Computed values

r2SCAN gives PdPtCuGa (F-43m) a number of electrons in occupied 4d states per Pd atom of 9.4, a band center ε_4d − E_F of occupied Pd states of -3.46 eV, a number of electrons in occupied 5d states per Pt atom of 9.1, a band center ε_5d − E_F of occupied Pt states of -3.74 eV, a number of electrons in occupied 3d states per Cu atom of 9.8 and a band center ε_3d − E_F of occupied Cu states of -2.66 eV. r²SCAN+rVV10 predicts that monoclinic CaBi3Se6 (P2_1/m) has an average Bader volume of Ca of 14.1 Å3, an average Bader volume of Bi of 23.7 Å3 and an average Bader volume of Se of 33.1 Å3. r2SCAN gives monoclinic Zr2ZnGe2 (C2/m) a mean ε2 over 800–2500 nm (interband only, no Drude term) of 37. r2SCAN predicts that orthorhombic LaPdAu2 (Cmcm) has an interband ε_2 at 0.5 eV of 45, an interband ε_2 at 0.75 eV of 40, an interband ε_2 at 1 eV of 34, an interband ε_2 at 1.25 eV of 22, an interband ε_2 at 1.5 eV of 18 and an interband ε_2 at 2 eV of 15.